Calculated properties

Crystal; Symmetry; System; Functional; Remark; Result
Ca-Mg-In compound Ca₄MgIn₃; R3̄m; -; r2SCAN; -; density of states within about 0.4 eV of the Fermi energy 0.460 states/eV per atom
MnFeAs (manganese iron arsenide); F4̄3m; Zn_Mn defect, sublattice concentration 1/8; PBEsol; doubtful; "density of states within about 0.4 eV of the Fermi energy 0.663 states/eV per atom; spin polarisation near the Fermi level 81.00 %; net magnetic moment of the simulation cell (spin only) 11 μB; largest local magnetic moment (spin contribution) 2.334 μB"
Nb-V-Rh compound Nb₂VRh; P4₂/mmc; -; PBEsol; -; density of states within about 0.4 eV of the Fermi energy 1.018 states/eV per atom
Sr-Pd-In compound Sr₅Pd₂In; Fmmm; -; HSE06; -; density of states within about 0.4 eV of the Fermi energy 0.433 states/eV per atom
Hf₃ZrO (hafnium zirconium oxide); P1; C_O defect (next to 5 Hf and 1 Zr), sublattice concentration 1/6; HSE06; -; density of states within about 0.4 eV of the Fermi energy 0.407 states/eV per atom
Fe-Co-Pt-Ni compound Fe₄Co₂Pt₅Ni₅; Amm2; -; r²SCAN+rVV10; -; "density of states within about 0.4 eV of the Fermi energy 0.557 states/eV per atom; spin polarisation near the Fermi level -43.30 %; largest local magnetic moment (spin contribution) 3.338 μB"
La2Ir2O7; Fd-3m; S substituting for O (next to 4 La), 1 in 28; HSE06; doubtful: the cell isn't fully relaxed; density of states within about 0.4 eV of the Fermi energy 0.203 states/eV per atom
Mn3FePt2Ni6; Pmm2; neutral Mn-on-Pt antisite (next to 1 Fe, 3 Mn and 8 Ni), 24-atom cell; PBEsol; -; "density of states within about 0.4 eV of the Fermi energy 1.075 states/eV per atom; spin polarisation near the Fermi level 13.51 %; net magnetic moment of the simulation cell (spin only) 35.66 μB; largest local magnetic moment (spin contribution) 3.302 μB"